- clean Si0.75Ge0.25(001)-2×1, band of the symmetric Si-H stretch of SiH2 bonded to Si (one mode per cell) at the reacting site after the step Si2H6(g) → Si2H5* + H* (at the two atoms of one dimer (bare Si and bare Si)), in-plane cell area of 2.4 nm²: PBEsol (remark: the product may have lower forms) mean length of the stretching bonds 1.504 Å
- electron-impact fragmentation of ZnCl(OCH2CF3) gas into a rearranged Zn(OCH2CF3)⁺ cation and the atomic anion Cl⁻: r2SCAN-D4//ωB97X-D3(BJ) (remark: not checked against measurements) thermochemical threshold energy at 0 K 9.25 eV
- gas-phase reaction Bi(OMe)3 → Bi(OMe)2 + OMe: CCSD(T)//PBE0-D3(BJ) (remark: not checked against measurements) bond dissociation enthalpy at 298 K 278.4 kJ/mol
- antiparallel bilayer of GaSe-type AlS on H-MoTe2 in AbA CbbC stacking, atomic planes listed from the bottom, A/B/C for anions, layers strained to share one in-plane unit cell: optB86b-vdW (remark: not checked against measurements) electrostatic potential step (vacuum above minus below) 80.7 mV, interlayer shear mode of rigid layers 14.5 cm-1, interlayer breathing mode of rigid layers 31.1 cm-1
- InGaZnO4 (amorphous), In atom (neighbours O at 2.09, 2.10, 2.11, 2.18 and 2.30 Å; nearest metal Ga at 2.99 Å; 5.13 Å from the defect) at an O vacancy (charge +1; the missing O was bonded to 1 In, 2 Ga and 1 Zn; nearest metals Ga at 2.0 Å, In at 2.4 Å, Ga at 2.5 Å, Ga at 2.8 Å and Zn at 2.9 Å): LAK on r2SCAN geometries (remark: a learned potential made the glass; it may ionize in a larger cell; this form is never the stable one in HSE06) net s spin on the atom (in its PAW sphere) 0.005 electrons, net p spin on the atom (in its PAW sphere) 0.004 electrons, net d spin on the atom (in its PAW sphere) 0.002 electrons
- clean copper (100) surface, ordered monolayer of the amine C8H19N (R-NH2 → RNH2*, R = octyl), molecules packed at 4.51 per nm², 2 to a cell: optB88-vdW on rev-vdW-DF2 geometries (remark: not checked against measurements; not every molecule is bonded to the surface) reaction energy per molecule (from the uncoated surface and the gas, negative if favourable) -1.54 eV
- low-cristobalite SiO2(101) (single-silanol coverage: 4.9 nm⁻²), band of the Ru-C stretch of CH bonded to two C and Ru (mixed with the skeletal bend at Ru bonded to five C and two O; skeletal bend at CH bonded to two C and Ru; one mode per cell) at the reacting site after the step O-H* + Ru(EtCp)(dmpd) → O-Ru(EtCp)* + Hdmpd (dmpd = 2,4-dimethylpentadienyl), in-plane cell area of 1.6 nm²: r2SCAN+rVV10 (remark: the product may have lower forms; less sure, as it couples to atoms that were held) share of the named motion in the band 29 %
- reaction RhH(PF3)4(g) + 2 SiH3Cl(g) → RhSi(s) + 4 PF3(g) + SiCl2(g) + 7/2 H2(g): RPBE//rev-vdW-DF2 (remark: this method missed its lab check, putting depositions too far uphill) electronic reaction energy 1.24 eV, reaction free energy with each gas at 1 bar (200 °C) -2.79 eV, reaction free energy with each gas at 1 bar (300 °C) -3.54 eV, reaction free energy with each gas at 1 bar (400 °C) -4.28 eV
- elementary step IrCl2* → IrCl* + Cl* at the Al/Ir-terminated (110) surface of IrAl: rev-vdW-DF2 (remark: this method missed its lab check; only an estimate, as no saddle converged) activation barrier from the adsorbed reactant 0.35 eV
- isolated Ga⁰–Y⁰ atom pair, putative electronic ground state: scalar-relativistic r2SCAN highest occupied orbital energy (0.3 Å apart) -4.21 eV, highest occupied orbital energy (0.35 Å apart) -4.70 eV, highest occupied orbital energy (0.4 Å apart) -2.16 eV, highest occupied orbital energy (0.45 Å apart) -3.58 eV, highest occupied orbital energy (0.5 Å apart) -4.34 eV, highest occupied orbital energy (0.6 Å apart) -4.34 eV
- Mo2C (Pbcn), vacancy-assisted nickel migration, substituting for Mo, with an Mo vacancy partner, cell setting a < c < b: optB86b-vdW on r2SCAN geometries (remark: not checked against measurements; a lower path may be missing; activation energies built on it missed their lab check) migration barrier (along [001]) 2.68 eV, upper bound on the migration barrier (within the (010) plane) 2.81 eV, upper bound on the migration barrier (in all three dimensions) 2.92 eV, top of the highest hop in which the guest moves (above the lowest guest-vacancy pair) 1.55 eV
- gaseous Ta(NtBu)⁻, triplet, anion of: (tert-butylimido)tantalum: ωB97X-D3(BJ) Ta-N distance 1.792 Å
- amorphous indium gallium zinc oxide with an atomic ratio of In:Ga:Zn = 2:1:1, O atom (bonded to 2 In and 1 Zn at 1.94 to 2.09 Å), pristine, quenched model 5: r2SCAN with semicore states (remark: such values missed their lab check; a learned potential made the glass) quadrupole coupling C_Q of ¹⁷O 4.50 MHz
- monoclinic ZrO2 (P21/c), F on O's site, threefold O site, charge +1, no free-carrier scattering, 1e20 defects/cm³, axes a < b < c: r2SCAN + T-matrix and Boltzmann transport (remark: this method missed its lab check on dopants that give free carriers; the defect's scattering is probably a little low; the host's anharmonic force constants fit less well than usual) lattice thermal conductivity at 300 K (along a) 10.2 W/(m K), lattice thermal conductivity at 300 K (along b) 11.9 W/(m K), lattice thermal conductivity at 300 K (perpendicular to a and b) 9.06 W/(m K)
- TiSi2 (Fddd), unsupported (001) film with a thickness of 0.64 nm, made, a < b < c, 3 atomic layers thick, ordered H adlayer on the top surface at 5.1 atoms/nm²: RPBE on rescaled r2SCAN geometries (remark: this method missed its lab check on elements' work functions) work function (mean of the top and bottom faces) 3.89 eV
- InP3 (R-3m), r2SCAN-relaxed structure: PBEsol product ρλ of resistivity and mean free path (constant mean free path, along a) 58.7 ×10⁻¹⁶ Ω m², product ρλ of resistivity and mean free path (constant mean free path, along c) 61.7 ×10⁻¹⁶ Ω m², product ρλ of resistivity and mean free path (constant mean free path, from the conductivity's mean over directions) 59.7 ×10⁻¹⁶ Ω m²
- Ir (Fm-3m), interstitial chlorine diffusion, HCl and H2 partial pressures of 1 bar each, dilute-solution approximation, compound formation neglected: PBEsol + harmonic transition-state theory on rescaled r2SCAN geometries and vibrations (remark: not checked against measurements; the small cell strains the interstitial, raising its energy; the small cell strains the saddle, raising its energy) log10 of the permeability in atoms/(m s) (100 °C) -134.2, log10 of the permeability in atoms/(m s) (400 °C) -66.8, log10 of the permeability in atoms/(m s) (800 °C) -35.5
- Ge in place of one Ni atom in the top plane of the ferromagnetic Ni(100) surface: r2SCAN+rVV10 on rescaled rev-vdW-DF2 geometries (remark: the same calculation in rev-vdW-DF2 missed its lab check on pure metals) substitution energy (Ge taken from solid Ge, Ni returned to ferromagnetic solid Ni) -1.66 eV, segregation energy (from the like site 5.2 Å deep, negative if this site is favored) -0.84 eV
- the first transition state in the aqueous cleavage of the Si-O bond of Si(OSiH3)2F-OSiH3 (a cluster model of SiO2) by HF, 3 further explicit waters, etchant at 1 mol/L, associative path; at this point: Si-F forms and H transfer: B3LYP-D4/C-PCM Si-O distance (bond to the leaving group) 1.632 Å, magnitude of the imaginary frequency 123 cm-1, Si-F distance (forming bond) 2.151 Å, angle between the forming bond and the bond to the leaving group 83 degrees
- pristine Ru(0001), tris(dimethylamino)silane adsorbed on a full inhibitor layer of aniline (bound by aniline → C6H6N* + ½ H2; 1.9 per nm²), less one molecule per cell,, 10 Pa gas pressure, 1.57 nm² cell: transition-state theory on rev-vdW-DF2//r2SCAN+rVV10 (remark: not checked against measurements; with estimated vibrations) log10 of the equilibrium fractional coverage by the intact molecule, ignoring reactions (250 °C) -6.6
- amorphous indium gallium zinc oxide with an atomic ratio of In:Ga:Zn = 1:1:2, Zn atom (bonded to 4 O; 3.26 Å from the defect) at interstitial H (charge -1; as a hydroxyl; nearest metals Zn at 2.4 Å, Zn at 2.5 Å, In at 2.7 Å, Zn at 2.8 Å and Zn at 3.3 Å): r2SCAN (remark: such values missed their lab check; a learned potential made the glass; metals trap two of the electrons, and in HSE06 such forms are almost never as stable as charge +1; includes a lasting rearrangement of the glass) quadrupole coupling C_Q of ⁶⁷Zn 20.3 MHz, field-gradient asymmetry η 0.51
- wurtzite ZnO (P6_3mc), rhodium replacing zinc (Rh_Zn), overall spin moment 2 μB when the defect charge is +1, 3 μB when it is 0: HISS (remark: a lower electronic state was found; such values missed their lab check) vertical photoionization energy (electron release from charge 0) 3.23 eV, vertical emission energy if radiative (hole capture at charge 0) 0.23 eV
- alpha-Si3N4, interstitial carbon (C_i): DD-RSH-CAM (remark: a lower state may be missing; this method missed its lab check on levels) zero phonon line (hole capture at charge -1) 3.67 eV, relaxation energy (hole capture at charge -1) 1.32 eV, emission peak if radiative (hole capture at charge -1) 2.35 eV, emission width at 300 K (hole capture at charge -1) 0.92 eV
- reaction [BiF(H2O)7]²⁺ + F⁻ ⇌ [BiF2(H2O)5]⁺ + 2 H2O in aqueous solution: ωB97M-V/SMD//B3LYP-D4 with 12 explicit outer waters (remark: this method missed its lab check; the method's mean absolute error on like measurements is 1.8 log units) log10 of the binding constant at 25 °C 3.1, standard Gibbs energy of reaction at 25 °C -17.4 kJ/mol